First-principles data

cubic intermetallic TiAuCu$_2$ (Fm-3m, No. 225) | PET-OMat-S (machine-learned potential) (remark: doubtful: the cell and its end members may not have kept one structure) | excess enthalpy over a mechanical mixture of P4/mmm AuCu and P4/mmm TiCu: -130.8 meV atom⁻¹